Calculated properties

| Formula | Case | Theory | Remark | Segregation energy E_seg relative to the centre of the film (negative if favourable) [eV per La] |
|---|---|---|---|---|
| unsupported (100) nanosheet comprising 6 cationic layers of orthorhombic Pca21-HfO2 | polar axis [001], bare (1×2) slab, 2 La on Hf sites and 1 oxygen vacancy per 51 Å², dopants in the topmost cation layer | one-shot HSE06 on r²SCAN+rVV10 orbitals and geometries | the same calculation in r2SCAN+rVV10 missed its lab check; the doped film is only metastable; the doped film is only metastable with the dopants in the middle | -1.381 |
| a free-standing (101) film of 6 cation layers cut from tetragonal (P42/nmc) Hf0.5Zr0.5O2 | indexed on a 3.6 × 3.6 × 5.2 Å cell, Hf and Zr in alternate planes, bare, doped with 2 La for Hf and 1 O vacancy per 45 Å² cell, dopants in the outermost cation layer | LDA on r²SCAN+rVV10 geometries | the same calculation in r2SCAN+rVV10 missed its lab check; the doped film is only metastable; includes the doped film's leaving its phase with the dopants in the middle | -0.823 |